Crystal; Case; Theory; Remark; E_max of the proposed path vs. gas-phase reactant [eV]
the reaction MoOCl4* → MoOCl3* + Cl* on Si-terminated Mo3Si(110) precovered with 5.9 CH3 per nm²; 1.35 nm² cell; optB88-vdW//rev-vdW-DF2; "the same calculation in rev-vdW-DF2 missed its lab check on clean surfaces' barriers; the layer rearranges into a higher form than its reference, and a lower one may exist; no saddle, and the path may rise further"; -2.26